Simulation summary

CrFeMn2O6 (#73), transition: Curie by r2SCAN+U fit to orders => mean-field Curie temperature by the fit to orders 253 K, Curie-Weiss temperature by the fit to orders -108 K, magnon bandwidth by the fit to orders 83 meV, spin-wave stiffness by the fit to orders 177 meV Å²